Within HSE06-D3(BJ)//r²SCAN+rVV10 with a CCSD(T) cluster correction, the etch step (*Si)3CH + HCl(g) → (*Si)3CCl + H2(g) (HCl replacing H) on 4H-SiC(000-1):H (1 H per top C) (in-plane cell area of 0.98 nm²) (remark: not checked against measurements; on the hexagonally stacked one of this polytype's two terraces) is found to have an adsorption energy before reaction (negative if bound) of -0.20 eV, a reaction energy (from the separated reactants to the separated products) of 0.67 eV, a reaction energy (from the separated reactants to the adsorbed products, before desorption) of 0.61 eV and a desorption energy of the gaseous product of 0.07 eV.
The reaction Si-H* + SiH3(NiPr2) → Si-SiH3* + HNiPr2 (ligand exchange on a hydrogen-ended surface) on Si(110) with one H atom bonded to every first-layer Si atom (surface supercell of 1.25 nm²) was studied in RPBE//r²SCAN+rVV10 (remark: not checked against measurements), where its adsorption energy before reaction (negative if bound) equals 0.29 eV, its reaction energy (from the separated reactants to the separated products) equals 0.06 eV, its reaction energy (from the separated reactants to the adsorbed products, before desorption) equals 0.43 eV and its desorption energy of the gaseous product equals -0.37 eV.
Within r²SCAN+rVV10, the etch step (*O)2SiF2 + CH3F(g) → (*O)SiF3 + *OCH3 (CH3F breaking the Si-O back bond; once the site has reacted with 1 HF) on amorphous SiO2 with a surface F coverage of 4.1 nm⁻² (reacting Si: initial d(Si-F) = 1.56, 1.57 Å, d(Si-O) = 1.60, 1.60 Å, 1.60 Å bond broken, 1.45 nm² supercell) (remark: not checked against measurements; one patch of a glass that a learned potential made; one site of one small amorphous model; the surface is metastable, as it has a lower form) is found to have an adsorption energy before reaction (negative if bound) of -0.35 eV and a reaction energy (from the separated reactants to the product) of -0.52 eV.
Within rev-vdW-DF2//r²SCAN+rVV10, the reaction Ga(CH3)3(g) → Ga(CH3)2* + CH3* (dissociative adsorption; Ga(CH3)2 goes to the As atom and CH3 to the Ga atom) at two bonded surface atoms (bare Ga and bare As) on clean GaAs (111)A substrate with the (2×2) surface structure (surface supercell of 1.66 nm²) (remark: not checked against measurements) is found to have an adsorption energy before reaction (negative if bound) of -0.53 eV and a reaction energy (from the separated reactants to the product) of -0.89 eV.
Within r²SCAN+rVV10, the reaction N-H* + SiH(NMe2)3 → N-SiH(NMe2)2* + HNMe2 (first ligand exchange) on NH-terminated TiN(111) with NH at every N site of the next layer (surface supercell of 0.93 nm²) (remark: not checked against measurements) is found to have an adsorption energy before reaction (negative if bound) of -0.68 eV, a reaction energy (from the separated reactants to the separated products) of -0.44 eV, a reaction energy (from the separated reactants to the adsorbed products, before desorption) of -0.98 eV and a desorption energy of the gaseous product of 0.55 eV.
Within RPBE//r²SCAN+rVV10, the reaction Zn(CH3)2(g) → ZnCH3* + CH3* (dissociative adsorption) at two atoms of one trimer (bare As and bare As) on (2×2) reconstruction of clean InAs(111)B (surface supercell of 1.92 nm²) (remark: not checked against measurements) is found to have an adsorption energy before reaction (negative if bound) of 0.41 eV.
Within ωB97M-V//r²SCAN+rVV10, the ligand transfer F* + AlCl(CH3)2 → CH3* + AlFCl(CH3), which hands CH3 to a top Ga atom (originally bonded to 3 F and 2 O; already with 2 CH3 in place of as many F; already 2.8 Å from its original site) on β-Ga2O3(010) slab with a fluorinated surface holding 11.6 F per nm² (cell area 1.37 nm²) (remark: not checked against measurements; the surface is metastable, as it has a lower form) is found to have an adsorption energy before reaction (negative if bound) of -2.01 eV.
Within HSE06-D3(BJ)//r²SCAN+rVV10, the etch step (*N)(*O)2SiF + HF(g) → (*N)(*O)SiF2 + *OH (HF breaking the Si-O back bond, with a neighbouring group of the surface as the proton's relay) on NH2/OH/NH-terminated a-Si2N2O (1.7, 3.4 and 3.4 groups/nm², respectively) (Si bound before reaction to one F (1.59 Å), two O (1.62 and 1.62 Å) and one N (1.70 Å), of which the 1.62 Å bond breaks, 1.18 nm² in-plane cell) (remark: not checked against measurements; one patch of a glass that a learned potential made; one site of one small amorphous model; the surface is metastable, as it has a lower form) is found to have an adsorption energy before reaction (negative if bound) of -0.76 eV and a reaction energy (from the separated reactants to the product, at the best site found) of -0.35 eV.
Within r²SCAN+rVV10, the etch step (*N)GeF3 + HF(g) → *NH + GeF4(g) (HF breaking the last Ge-N back bond; once the site has reacted with 2 HF; Ge in place of the reacting Si atom; the site also has a dative bond to *NH; the site also has a dative bond to *NH2) on β-Si3N4(0001) slab capped with 6.0 NH2/nm² and 6.0 NH/nm² (in-plane cell area of 1.50 nm²) (remark: not checked against measurements; the reference surface relaxed to a lower form) is found to have an adsorption energy before reaction (negative if bound) of -0.75 eV.
Within r²SCAN+rVV10, the ligand transfer F* + Si(CH3)3(NMe2) → NMe2* + SiF(CH3)3, which hands NMe2 to a top Al atom (originally bonded to 6 F) on α-AlF3(01-12) at its sixfold-coordinated site (cell area 1.92 nm²) (remark: not checked against measurements) is found to have an adsorption energy before reaction (negative if bound) of -1.56 eV, a reaction energy (from the separated reactants to the separated products) of 0.21 eV, a reaction energy (from the separated reactants to the adsorbed products, before desorption) of -1.42 eV, a desorption energy of the gaseous product of 1.63 eV and a reaction energy (from the separated reactants to the separated products, in the surface's lowest form found) of 0.00 eV.
The ligand transfer F* + AlCl2(CH3) → Cl* + AlFCl(CH3), which hands Cl to a top Al atom (originally bonded to 4 F and 2 O) on amorphous form of AlOF (cell area 1.39 nm²) was studied in rev-vdW-DF2//r²SCAN+rVV10 (remark: not checked against measurements; one site of one small amorphous model; the starting site has a lower form), where its adsorption energy before reaction (negative if bound) equals -1.39 eV, its reaction energy (from the separated reactants to the separated products) equals 0.06 eV, its reaction energy (from the separated reactants to the adsorbed products, before desorption) equals -1.06 eV and its desorption energy of the gaseous product equals 1.12 eV.
Within rev-vdW-DF2//r²SCAN+rVV10, the reaction Ga(CH3)3(g) → Ga(CH3)2* + CH3* (dissociative adsorption; Ga(CH3)2 goes to the P atom and CH3 to the Ga atom) at two bonded surface atoms (bare Ga and bare P) on In0.5Ga0.5P(110) clean surface (surface supercell of 1.36 nm²) (remark: not checked against measurements; one random arrangement of the alloy) is found to have an adsorption energy before reaction (negative if bound) of -0.98 eV.